First-principles data

An O atom (bonded to 2 In and 1 Ga; to 3 In and 1 Ga without the defect; 2.19 Å from the defect) at an O vacancy (charge 0; the missing O was bonded to 2 In and 1 Ga; nearest metals Ga at 1.1 Å, In at 2.0 Å, In at 3.0 Å, Zn at 3.2 Å and In at 3.6 Å) in melt-quenched amorphous InGaZnO4 (quench rate 270 K/ps) was studied in HSE06 on r2SCAN geometries (remark: such values missed their lab check; a learned potential made the glass; includes a lasting rearrangement of the glass), where its ¹⁷O quadrupolar coupling constant C_Q equals 4.96 MHz. An O atom (bonded to 2 In and 2 Zn at 1.96 to 2.22 Å) in amorphous indium gallium zinc oxide with an atomic ratio of In:Ga:Zn = 2:1:1 (defect-free, quenched sample 3) was studied in r2SCAN (remark: such values missed their lab check; a learned potential made the glass), where its ¹⁷O quadrupolar coupling constant C_Q equals 2.20 MHz and its electric field gradient asymmetry parameter equals 0.78.